Relaxed structures from a DFT study of a Si vacancy near the interface of Si3N4 on Si(001)

They can include metastable forms and reference structures, such as a clean host or a free molecule. Learned potentials proposed many of the starting structures, and made any amorphous part.

A periodic cell (H18N72Si162, charge -1, net moment 1 μB), relaxed in HSE06:
252
Lattice="11.5491 0 0 0 11.5491 0 0.5542 0.4135 28.1478" pbc="T T T"
H 7.205 2.583 0.012
Si 6.565 8.955 0.048
N 6.877 3.553 0.064
N 11.42 5.022 0.113
N 6.552 10.643 0.126
H 0.127 5.984 0.29
N 4.06 3.98 0.488
N 4.166 0.23 0.584
Si 9.716 0.462 0.815
Si 9.937 4.568 0.999
Si 9.725 8.484 0.977
Si 2.503 3.49 1.166
Si 5.66 3.837 1.251
Si 2.556 11.54 1.253
Si 2.835 7.754 1.377
Si 5.655 11.428 1.426
Si 5.227 7.858 1.584
Si 9.972 2.378 2.235
Si 2.144 5.697 2.387
Si 9.793 6.412 2.393
Si 9.649 10.217 2.502
Si 5.992 1.937 2.603
Si 5.922 5.854 2.57
Si 2.181 9.67 2.614
Si 2.278 1.829 2.722
Si 5.739 9.701 2.962
Si 8.042 2.198 3.747
Si 0.196 6.105 3.746
Si 0.209 2.173 3.81
Si 7.926 6.136 3.847
Si 0.114 9.916 3.805
Si 3.985 5.801 3.925
Si 7.851 9.882 3.991
Si 4.147 1.936 4.091
Si 3.859 9.755 4.253
Si 0.185 4.143 5.126
Si 7.936 4.129 5.13
Si 0.167 0.257 5.235
Si 0.198 7.981 5.212
Si 7.898 0.306 5.253
Si 4.049 3.943 5.322
Si 3.981 7.728 5.363
Si 7.972 7.985 5.371
Si 3.99 0.126 5.545
Si 9.825 4.171 6.526
Si 9.807 0.268 6.643
Si 2.062 4.036 6.579
Si 6.025 4.053 6.575
Si 5.98 7.864 6.624
Si 6.015 0.198 6.708
Si 2.051 7.88 6.677
Si 1.993 0.163 6.758
Si 9.952 8.075 6.778
Si 9.782 2.262 7.9
Si 2 2.149 7.992
Si 5.959 2.164 7.991
Si 2.053 5.929 7.977
Si 5.985 5.948 7.977
Si 9.856 6.04 7.983
Si 6.023 9.767 7.997
Si 2.011 9.744 8.108
Si 10.028 10.092 8.274
Si 3.977 2.14 9.291
Si 11.627 2.097 9.334
Si 7.889 2.177 9.323
Si 4.016 5.95 9.29
Si 7.905 5.982 9.327
Si 4.04 9.743 9.301
Si 0.188 5.945 9.391
Si 7.932 9.789 9.382
Si 11.445 11.434 10.205
Si 7.798 0.217 10.63
Si 0.247 7.936 10.641
Si 3.945 11.7 10.57
Si 11.702 4.023 10.726
Si 3.984 4.053 10.676
Si 7.872 4.087 10.719
Si 4.02 7.827 10.715
Si 7.91 7.843 10.76
Si 1.891 11.577 11.716
Si 5.857 0.221 11.931
Si 9.767 11.612 11.878
Si 5.9 4.078 12.04
Si 2.086 4.019 12.079
Si 9.794 4.054 12.085
Si 2.092 7.748 12.097
Si 5.933 7.816 12.096
Si 9.886 7.76 12.053
Si 2.055 1.963 13.207
Si 9.805 2.008 13.205
Si 5.847 2.116 13.31
Si 9.776 9.723 13.31
Si 2.028 9.799 13.255
Si 5.95 9.858 13.272
Si 2.138 5.87 13.59
Si 5.877 5.9 13.559
Si 9.802 5.911 13.572
Si 7.847 1.979 14.489
Si 3.994 10.004 14.529
Si 11.707 1.984 14.555
Si 3.944 2.127 14.716
Si 7.852 9.717 14.654
Si 11.686 9.752 14.677
Si 7.814 5.818 14.908
Si 11.756 5.893 14.969
Si 4.01 5.882 15.101
Si 4.083 8.197 15.936
Si 7.843 11.696 15.907
Si 11.633 11.694 15.994
Si 3.993 0.251 16.101
Si 7.867 3.701 16.052
Si 11.714 3.754 16.069
Si 7.759 7.846 16.129
Si 11.822 7.957 16.222
Si 3.968 3.749 16.522
H 9.609 9.788 17.126
Si 9.682 0.652 17.263
Si 9.795 3.12 17.265
Si 9.729 8.296 17.293
Si 5.879 8.51 17.425
Si 2.336 8.661 17.379
Si 6.017 11.68 17.367
Si 1.977 11.766 17.382
Si 6.164 3.173 17.62
Si 1.8 3.283 17.715
N 6.056 10.108 18.148
N 2.099 10.228 18.247
N 6.272 1.52 18.453
N 1.618 1.619 18.468
N 2.754 7.42 18.539
H 6.346 6.641 18.749
N 5.63 7.359 18.708
N 9.806 3.967 18.859
N 6.645 4.302 18.922
N 1.335 4.501 18.932
H 11.574 7.182 18.892
H 6.791 10.065 18.86
N 4.013 5.083 19.423
Si 4.163 6.818 19.391
N 11.136 9.87 19.435
Si 9.936 11.136 19.382
Si 1.348 7.324 19.534
Si 9.825 8.699 19.605
Si 8.225 4.046 19.654
Si 11.329 4.222 19.746
Si 1.248 10.135 19.781
Si 0.787 1.349 20.034
N 8.76 10.062 20.115
N 10.678 0.849 20.21
Si 6.415 1.679 20.207
Si 5.369 4.285 20.168
Si 2.469 4.881 20.251
H 10.061 1.629 20.397
N 1.633 8.719 20.548
N 7.824 2.612 20.61
N 5.106 2.694 20.696
N 0.508 2.905 20.652
N 1.741 6.319 20.81
N 1.603 11.523 20.798
H 4.009 10.231 20.89
N 9.306 7.754 20.988
H 6.143 8.672 21.047
N 8.398 5.037 21.068
N 4.152 7.158 21.17
N 10.95 5.047 21.257
N 6.001 0.565 21.511
Si 2.576 7.707 21.524
N 5.784 5.091 21.641
H 6.527 5.772 21.578
Si 8.367 9.215 21.595
Si 9.599 6.139 21.675
N 6.64 9.23 21.738
N 3.095 4.368 21.804
N 4.002 10.4 21.895
Si 11.255 3.474 22.036
Si 8.311 3.581 21.982
Si 4.894 1.792 22.157
Si 4.29 5.691 22.195
Si 2.66 11.473 22.223
Si 5.715 10.578 22.297
N 3.179 1.573 22.363
N 9.791 2.761 22.371
H 11.605 8.729 22.47
Si 2.513 3.106 22.832
H 11.03 11.574 22.815
N 11.318 7.954 23.053
N 2.419 8.076 23.112
N 0.83 3.049 23.216
N 8.984 9.542 23.227
N 9.289 6.416 23.411
N 8.013 3.808 23.696
N 5.448 2.029 23.819
Si 9.826 8.084 23.824
N 2.098 10.845 23.799
N 10.898 11.534 23.823
N 8.234 0.946 23.87
Si 9.121 2.414 23.9
N 4.233 5.936 23.905
Si 1.117 7.428 23.94
N 6.067 10.822 24.008
N 1.376 5.788 24.11
H 4.435 7.933 24.25
Si 9.238 11.08 24.186
Si 2.67 9.256 24.307
N 3.09 3.521 24.374
Si 6.598 0.88 24.451
Si 8.402 5.323 24.478
H 0.621 5.275 24.552
Si 2.846 5.196 24.749
N 4.303 8.836 24.693
Si 12.003 2.755 24.844
Si 0.81 11.551 24.778
N 7.051 6.291 24.892
Si 5.5 5.638 25.018
N 10.295 2.531 25.064
Si 4.474 2.789 25.073
N 1.408 8.447 25.32
Si 5.566 9.773 25.294
N 1.308 1.494 25.54
N 10.103 8.408 25.549
N 5.237 4.14 25.794
N 11.96 4.087 25.918
N 8.812 10.836 25.86
N 9.121 4.888 26.015
N 6.585 1.007 26.193
N 11.905 10.727 26.152
N 3.939 1.726 26.32
Si 10.315 3.729 26.256
N 6.989 8.84 26.287
Si 11.667 9.053 26.259
Si 6.778 7.074 26.444
Si 8.825 9.226 26.36
N 2.828 5.337 26.49
N 4.762 10.577 26.532
N 5.2 6.52 26.559
Si 5.052 0.63 27.014
Si 2.323 1.723 26.953
H 4.048 10.038 26.999
Si 8.009 11.938 27.041
Si 4.454 5.067 27.078
Si 1.434 4.575 27.174
H 10.25 3.25 27.637
Si 8.599 5.095 27.69
N 7.8 6.592 27.69
Si 12.004 11.088 27.832
N 9.043 1.321 27.91
N 2.093 3.192 27.951
N 11.602 9.265 28.024
N 2.044 11.895 28.01
H 8.383 7.327 28.077
H 3.01 8.348 28.093
N 8.847 9.007 28.068

A periodic cell (H18N72Si162), relaxed in HSE06:
252
Lattice="11.5491 0 0 0 11.5491 0 0.5542 0.4135 28.1478" pbc="T T T"
H 7.221 2.552 0.048
N 6.887 3.52 0.113
N 11.434 5.006 0.118
Si 6.565 8.942 0.053
N 6.549 10.631 0.139
H 0.119 5.98 0.26
N 4.045 3.942 0.48
N 4.151 0.216 0.579
Si 9.72 0.451 0.81
Si 9.961 4.565 1.018
Si 9.731 8.476 0.976
Si 2.495 3.456 1.165
Si 2.546 11.513 1.247
Si 5.63 3.798 1.261
Si 2.822 7.724 1.377
Si 5.632 11.406 1.427
Si 5.212 7.843 1.587
Si 9.954 2.361 2.235
Si 2.15 5.663 2.387
Si 9.844 6.416 2.418
Si 5.902 5.817 2.536
Si 9.654 10.204 2.506
Si 5.918 1.895 2.647
Si 2.17 9.641 2.613
Si 2.251 1.793 2.724
Si 5.698 9.691 2.969
Si 7.998 2.163 3.721
Si 0.193 2.17 3.81
Si 7.917 6.048 3.764
Si 0.272 6.139 3.802
Si 0.12 9.904 3.827
Si 3.988 5.737 3.92
Si 7.828 9.853 3.951
Si 4.052 1.822 4.18
Si 3.823 9.708 4.28
Si 0.189 4.142 5.12
Si 7.934 4.079 5.112
Si 0.114 0.253 5.242
Si 7.801 0.282 5.208
Si 7.95 7.884 5.219
Si 4.046 3.883 5.321
Si 0.361 8.038 5.324
Si 4.021 7.666 5.358
Si 3.794 11.543 5.707
Si 9.829 4.09 6.514
Si 9.711 0.234 6.567
Si 2.063 4.041 6.556
Si 6.029 3.999 6.558
Si 6.036 7.796 6.562
Si 9.892 7.904 6.56
Si 5.929 0.142 6.687
Si 2.32 7.998 6.918
Si 1.723 11.596 6.992
Si 9.786 2.188 7.91
Si 6.005 5.901 7.946
Si 9.847 5.984 7.926
Si 5.996 9.693 7.936
Si 9.811 9.843 7.899
Si 5.951 2.113 7.971
Si 1.978 2.166 7.992
Si 2.121 5.926 7.985
Si 3.89 9.495 9.005
Si 0.35 10.085 8.987
Si 3.968 2.082 9.263
Si 7.885 2.153 9.303
Si 4.061 5.857 9.297
Si 7.92 5.946 9.297
Si 0.205 6.018 9.312
Si 7.906 9.738 9.322
Si 11.648 2.269 9.363
Si 3.905 11.548 10.383
Si 0.307 8.03 10.523
Si 7.865 0.178 10.57
Si 11.696 0.263 10.566
Si 4.05 7.782 10.642
Si 4.01 3.98 10.678
Si 7.883 4.066 10.701
Si 11.712 4.165 10.746
Si 7.915 7.824 10.709
Si 5.863 11.689 11.792
Si 2.092 0.188 11.879
Si 9.782 11.68 11.921
Si 5.921 4.05 12.03
Si 2.144 7.852 12.042
Si 9.903 7.865 11.978
Si 2.116 4.082 12.076
Si 9.797 4.099 12.079
Si 5.951 7.816 12.057
Si 5.857 2.055 13.236
Si 9.815 2.067 13.231
Si 5.972 9.853 13.232
Si 2.153 2.084 13.3
Si 9.81 9.775 13.312
Si 2.079 9.857 13.281
Si 5.89 5.9 13.524
Si 9.843 5.982 13.519
Si 2.145 5.95 13.551
Si 7.841 1.99 14.47
Si 4.047 10.02 14.536
Si 11.738 2.011 14.558
Si 7.868 9.737 14.633
Si 4.027 2.176 14.748
Si 11.719 9.777 14.678
Si 7.838 5.866 14.863
Si 11.775 5.93 14.949
Si 4.031 5.93 15.074
Si 4.117 8.222 15.945
Si 7.862 11.715 15.893
Si 7.874 3.732 16.02
Si 11.656 11.72 15.992
Si 4.021 0.274 16.1
Si 11.73 3.786 16.062
Si 7.776 7.873 16.116
Si 11.843 7.981 16.218
Si 4.004 3.797 16.53
H 9.622 9.805 17.112
Si 9.805 3.145 17.25
Si 9.698 0.671 17.253
Si 9.747 8.313 17.286
Si 5.905 8.532 17.436
Si 2.359 8.679 17.377
Si 6.041 11.704 17.363
Si 2 11.784 17.379
Si 6.186 3.215 17.62
Si 1.816 3.304 17.71
N 6.088 10.133 18.145
N 2.116 10.244 18.238
N 6.292 1.552 18.437
N 1.638 1.638 18.457
N 2.773 7.432 18.529
N 5.647 7.381 18.714
N 9.814 3.983 18.847
H 6.382 6.686 18.795
N 6.663 4.326 18.926
N 1.347 4.513 18.927
H 11.594 7.193 18.872
H 6.819 10.092 18.864
N 4.027 5.095 19.42
Si 4.179 6.83 19.393
N 11.149 9.876 19.419
Si 9.949 11.142 19.374
Si 1.364 7.333 19.523
Si 9.838 8.705 19.605
Si 8.24 4.059 19.658
Si 11.34 4.233 19.743
Si 1.261 10.145 19.774
Si 0.802 1.36 20.026
N 8.776 10.069 20.111
N 10.692 0.861 20.189
Si 6.428 1.693 20.203
Si 5.382 4.298 20.172
Si 2.481 4.891 20.249
H 10.072 1.639 20.381
N 1.648 8.728 20.535
N 7.837 2.622 20.606
N 0.517 2.914 20.646
N 5.118 2.704 20.692
N 1.75 6.328 20.8
N 1.614 11.532 20.788
H 4.017 10.238 20.885
N 9.317 7.759 20.983
H 6.156 8.684 21.03
N 8.409 5.044 21.074
N 4.16 7.165 21.171
N 10.959 5.051 21.256
N 6.009 0.57 21.501
Si 2.583 7.715 21.52
N 5.792 5.101 21.646
H 6.535 5.783 21.588
Si 8.376 9.22 21.594
Si 9.61 6.145 21.681
N 6.649 9.237 21.727
N 3.102 4.375 21.801
N 4.01 10.404 21.89
Si 11.261 3.475 22.033
Si 8.32 3.586 21.986
Si 4.902 1.795 22.152
Si 4.296 5.697 22.199
Si 2.668 11.477 22.22
Si 5.723 10.582 22.291
N 3.186 1.578 22.353
N 9.797 2.762 22.373
H 11.604 8.734 22.482
Si 2.517 3.108 22.826
H 11.024 11.574 22.813
N 11.316 7.948 23.05
N 2.418 8.076 23.107
N 0.834 3.046 23.212
N 8.987 9.539 23.228
N 9.292 6.412 23.419
N 8.018 3.807 23.7
N 5.452 2.023 23.817
Si 9.827 8.079 23.828
N 2.1 10.845 23.793
N 10.896 11.531 23.822
N 8.236 0.942 23.875
Si 9.123 2.41 23.901
N 4.237 5.936 23.909
Si 1.119 7.424 23.936
N 6.072 10.816 24.006
N 1.379 5.785 24.108
H 4.435 7.926 24.247
Si 9.238 11.075 24.191
Si 2.672 9.255 24.302
N 3.095 3.518 24.369
Si 6.6 0.875 24.453
Si 8.404 5.318 24.489
H 0.624 5.273 24.552
Si 2.848 5.191 24.747
N 4.303 8.83 24.689
Si 12.002 2.751 24.84
Si 0.81 11.546 24.772
N 7.054 6.286 24.903
Si 5.503 5.632 25.023
N 10.294 2.527 25.069
Si 4.475 2.782 25.069
N 1.409 8.444 25.315
Si 5.566 9.767 25.29
N 1.306 1.489 25.537
N 10.104 8.399 25.553
N 5.243 4.129 25.794
N 11.958 4.083 25.915
N 8.809 10.826 25.866
N 9.111 4.876 26.037
N 11.901 10.72 26.145
N 6.582 0.996 26.197
N 3.935 1.719 26.317
Si 10.315 3.723 26.262
N 6.989 8.828 26.301
Si 11.668 9.046 26.253
Si 8.826 9.216 26.367
N 2.828 5.32 26.489
Si 6.777 7.061 26.458
N 4.762 10.568 26.53
N 5.199 6.505 26.57
Si 2.319 1.709 26.948
Si 5.045 0.621 27.008
H 4.043 10.028 26.988
Si 8.003 11.927 27.047
Si 4.452 5.048 27.077
Si 1.436 4.559 27.17
H 10.259 3.258 27.652
Si 8.592 5.076 27.718
N 7.787 6.572 27.716
Si 12 11.077 27.824
N 9.039 1.311 27.917
N 2.081 3.172 27.954
N 11.603 9.259 28.021
N 2.038 11.879 28.004
H 8.381 7.305 28.09
H 2.99 8.309 28.096
N 8.848 8.992 28.077
